- Mo4Bi3YN12 (space group No. 5): vdW-DF3-opt2 mean atomic volume 15.6 Å^3/atom
- AgCuSi4Sb6 (space group No. 8): SevenNet-0 (machine-learned potential) mean atomic volume 28.0 Å^3/atom